An ultrathin sheet of SnBiSbTe4 in No. 160 (thickness 1 layer) was studied in DFT (LDA), where its theoretical band gap equals 0.69 eV.